Calculated properties

## gaseous CF2ClCF2Cl⁺, doublet, much stretched, cation of: 1,2-dichlorotetrafluoroethane
ωB97X-D3(BJ) results
remark: DFT may falsely share the charge between the ion's pieces
net charge on each Cl atom from Hirshfeld population analysis: 0.22 e
net charge on each C atom from Hirshfeld population analysis: 0.22 e
net charge on each F atom from Hirshfeld population analysis: 0.03 e
Hirshfeld atomic spin population of each Cl: 0.13
Hirshfeld atomic spin population of each C: 0.23
Hirshfeld atomic spin population of each F: 0.07

## gaseous B2Cl4⁻, doublet, anion of: diboron tetrachloride
ωB97X-D3(BJ) results
net charge on each Cl atom from Hirshfeld population analysis: -0.20 e
net charge on each B atom from Hirshfeld population analysis: -0.09 e
Hirshfeld atomic spin population of each Cl: 0.07
Hirshfeld atomic spin population of each B: 0.35